DFT results

Compound & Symmetry & Case & Functional & Remark & Defect formation energy [eV] \\
\hline
MgCd3Se4 & P3m1 & neutral Cd vacancy (site 3 of 3), 32-atom cell, from the pure elements & DFT (PBEsol) & - & 3.46 \\
Mg3TiRh4 & P4/mmm & neutral vacancy on the rhodium sublattice (V_Rh), 32-site supercell, all Δμ = 0 relative to the elemental phases & r2SCAN meta-GGA & - & 1.95 \\
Rh2NiGa3 & P4/mmm & neutral Rh-on-Ni antisite, 24-atom cell, from the pure elements & MS1 & doubtful: it includes the strain energy of another functional's geometry & -0.55 \\
NbO-type tungsten mononitride & - & neutral vacancy on the tungsten sublattice (V_W), 48-atom supercell, N-rich conditions & DFT (PBEsol) & - & 3.45 \\
Ti2AgAl3 & P3m1 & neutral antisite titanium on the silver sublattice (Ti_Ag), 24-site supercell, all Δμ = 0 relative to the elemental phases & r2SCAN meta-GGA & - & -0.13 \\
ordered Zr0.2Ti0.8Fe & P4/mmm & neutral vacancy on the titanium sublattice (V_Ti) (site 1 of 2), 40-site supercell, all Δμ = 0 relative to the elemental phases & r2SCAN meta-GGA & - & 4.64 \\
B4PAs2Sb & R3m & neutral vacancy on the arsenic sublattice (V_As) (site 1 of 2), 32-site supercell, all Δμ = 0 relative to the elemental phases & MACE-MPA-0 (machine-learned potential) & doubtful: the cell, or its vacuum, may be too small for this result & 2.84 \\
Ba2Cu3O5 & Cmmm & neutral O vacancy (site 3 of 3), 50-atom cell, from the pure elements & rMS-RPBEl & doubtful: it includes the strain energy of another functional's geometry & 2.06 \\
Zr2TiMoC4 & R3m & neutral native carbon interstitial (C_i), 32-site supercell, all Δμ = 0 relative to the elemental phases & MACE-MPA-0 (machine-learned potential) & - & 3.02 \\
TiMo2NbS8 & Imm2 & neutral vacancy on the sulfur sublattice (V_S) (site 3 of 4), 24-site supercell, all Δμ = 0 relative to the elemental phases & r2SCAN meta-GGA & doubtful: it includes the strain energy of another functional's geometry & 3.32 \\
Rb2NaIrCl6 & I4/m & neutral vacancy on the chlorine sublattice (V_Cl) (6-fold site), 30-site supercell, all Δμ = 0 relative to the elemental phases & HSE06 hybrid DFT & doubtful: it includes the strain energy of another functional's geometry & 2.67 \\
Zr3Pd2In & P4/mmm & neutral antisite palladium on the indium sublattice (Pd_In), 24-site supercell, all Δμ = 0 relative to the elemental phases & PET-OMAD-S (machine-learned potential) & doubtful: it relaxed to a cell whose proportions differ from the given one's by over 8% & -0.17 \\
Pt3NiAl4 & P4/mmm & neutral vacancy on the nickel sublattice (V_Ni), 32-site supercell, all Δμ = 0 relative to the elemental phases & HSE06 hybrid DFT & doubtful: it includes the strain energy of another functional's geometry & 1.08 \\
Ru2PtCuAl2 & Cmmm & neutral antisite aluminum on the copper sublattice (Al_Cu), 24-site supercell, all Δμ = 0 relative to the elemental phases & HSE06 hybrid DFT & doubtful: it includes the strain energy of another functional's geometry & -3.10 \\
SnAl2O4 & Ama2 & neutral Sn vacancy, 42-atom cell, from the pure elements & r2SCAN meta-GGA & - & 4.64 \\
Ba2MgAu4Ge3 & P-4m2 & neutral native magnesium interstitial (Mg_i), 30-site supercell, all Δμ = 0 relative to the elemental phases & HSE06 hybrid DFT & doubtful: it includes the strain energy of another functional's geometry & 0.99 \\